Q: What does HISS give for the (100) surface plane of Y2GaSi2 (Immm) (t_film = 4.0 Å)?
A: The D(E) averaged from about 0.2 eV below to about 0.2 eV above EF is 0.484 states/eV per atom.

Q: What does HSE06 hybrid DFT give for the (110) surface plane of SrMgLaIn (P4mm) (t_film = 8.4 Å)?
A: The D(E) averaged from about 0.2 eV below to about 0.2 eV above EF is 0.596 states/eV per atom.

Task: estimate the r2SCAN meta-GGA result for Nb3Ru4Al (P4/mmm).
Answer: D(E) averaged from about 0.2 eV below to about 0.2 eV above EF 0.663 states/eV per atom

Task: estimate the DFT (PBEsol) result for Mg2Ru2P (P4/mbm).
Answer: D(E) averaged from about 0.2 eV below to about 0.2 eV above EF 0.322 states/eV per atom, arithmetic mean of the Voigt and Reuss shear moduli 62.78 GPa, Young's modulus (Voigt–Reuss–Hill average) 164.4 GPa, C11 275.8 GPa, C12 192.3 GPa and C13 61.06 GPa

Q: What does HSE06 hybrid DFT give for In2AlAs3 (P-3m1)?
A: The D(E) averaged from about 0.2 eV below to about 0.2 eV above EF is 0.403 states/eV per atom.

Task: estimate the TM result for CuAl6 (I4/mmm).
Answer: D(E) averaged from about 0.2 eV below to about 0.2 eV above EF 0.354 states/eV per atom

Task: estimate the DFT (PBEsol) result for the (010) surface plane of Cu2InSeS2 (Cc) (t_film = 5.8 Å).
Answer: D(E) averaged from about 0.2 eV below to about 0.2 eV above EF 0.817 states/eV per atom

Task: estimate the r2SCAN meta-GGA result for the (100) surface plane of LaCuIn3 (I4mm) (t_film = 4.5 Å) (remark: doubtful).
Answer: D(E) averaged from about 0.2 eV below to about 0.2 eV above EF 0.585 states/eV per atom

Task: estimate the DFT (PBEsol) result for the (10-11) surface plane of Co2Pd3 (R-3m) (t_film = 4.6 Å).
Answer: D(E) averaged from about 0.2 eV below to about 0.2 eV above EF 1.403 states/eV per atom, DOS spin polarization near EF -37.57 % and largest on-site spin moment 1.922 Bohr magnetons

Q: What does N12 give for the (10-10) surface plane of ZrNiAuAl (P-3m1) (t_film = 7.4 Å)?
A: The D(E) averaged from about 0.2 eV below to about 0.2 eV above EF is 0.756 states/eV per atom.

Task: estimate the r2SCAN+rVV10 result for Ti2NbC2N (I4mm).
Answer: D(E) averaged from about 0.2 eV below to about 0.2 eV above EF 0.339 states/eV per atom

Q: What does rVV10 give for a nanosheet of Pd5BiSe2 (I4/mmm) (3 monolayers)?
A: The D(E) averaged from about 0.2 eV below to about 0.2 eV above EF is 0.635 states/eV per atom.

Q: What does GAM give for the (100) surface plane of Fe3Pt2Ni (C2/m) (t_film = 6.4 Å)?
A: The D(E) averaged from about 0.2 eV below to about 0.2 eV above EF is 0.834 states/eV per atom, the DOS spin polarization near EF is -63.23 % and the largest on-site spin moment is 3.057 Bohr magnetons.

Q: What does BEEF-vdW give for the (100) surface plane of Ca6AgGa5 (Cmmm) (t_film = 7.7 Å) (remark: doubtful: the cells may differ in a second way, such as a distortion that only some of them made, so their differences needn't come from the stated change)?
A: The D(E) averaged from about 0.2 eV below to about 0.2 eV above EF is 0.691 states/eV per atom.

Q: What does DFT (PBEsol) give for the (110) surface of LaPd2GeSb (P4/nmm) (4.5 Å film)?
A: The D(E) averaged from about 0.2 eV below to about 0.2 eV above EF is 0.705 states/eV per atom.

Task: estimate the DFT (PBEsol) result for the (010) surface plane of La6Te3SeS2 (C2/m) (t_film = 19.3 Å).
Answer: D(E) averaged from about 0.2 eV below to about 0.2 eV above EF 0.595 states/eV per atom

Task: estimate the r2SCAN+SOC result for a nanosheet of TaPtSe3Te (Cm) (1-layer slab).
Answer: D(E) averaged from about 0.2 eV below to about 0.2 eV above EF 0.602 states/eV per atom

Q: What does DFT-LDA give for Hf6MoAl (I4/mmm)?
A: The D(E) averaged from about 0.2 eV below to about 0.2 eV above EF is 0.828 states/eV per atom.

Q: What does optB88-vdW give for Y6MnSn2 (P-62m)?
A: The D(E) averaged from about 0.2 eV below to about 0.2 eV above EF is 1.016 states/eV per atom and the largest on-site spin moment is 2.816 Bohr magnetons.

Q: What does r2SCAN meta-GGA give for the (110) surface plane of ScZrRu2 (Fm-3m) (t_film = 4.5 Å)?
A: The D(E) averaged from about 0.2 eV below to about 0.2 eV above EF is 1.095 states/eV per atom.

Q: What does DFT (PBEsol) give for the (001) surface plane of YNi4As2 (P42/mnm) (t_film = 5.6 Å)?
A: The D(E) averaged from about 0.2 eV below to about 0.2 eV above EF is 0.938 states/eV per atom.

Task: estimate the r2SCAN meta-GGA result for the (010) surface plane of VNiSi (Pnma) (t_film = 7.0 Å) (remark: doubtful).
Answer: D(E) averaged from about 0.2 eV below to about 0.2 eV above EF 0.608 states/eV per atom, DOS spin polarization near EF 27.43 % and largest on-site spin moment 2.113 Bohr magnetons

Task: estimate the r2SCAN+SOC result for the (110) surface of Zr4NbZn5 (P4/mmm) (9.5 Å film).
Answer: D(E) averaged from about 0.2 eV below to about 0.2 eV above EF 0.759 states/eV per atom

Q: What does HISS give for the (001) surface plane of CoNi2 (Immm) (t_film = 7.3 Å) (remark: doubtful: the cells may be in different spin or electronic states, so their differences needn't come from the stated change)?
A: The D(E) averaged from about 0.2 eV below to about 0.2 eV above EF is 0.287 states/eV per atom, the DOS spin polarization near EF is -20.81 % and the largest on-site spin moment is 2.227 Bohr magnetons.